Crystal	Space group	Method	Result
tetragonal ZrOF	P4/mmm, tetragonal	r2SCAN meta-GGA	theoretical density 5.23 g/cm³; energy of cohesion 6.57 eV per atom; D(EF) 0.307 per eV per atom
Ce3Ti2N6	I4/mmm	r2SCAN meta-GGA	theoretical density 6.68 g/cm³; energy above the lowest-energy combination of other phases -49 meV per atom; energy of cohesion 6.31 eV per atom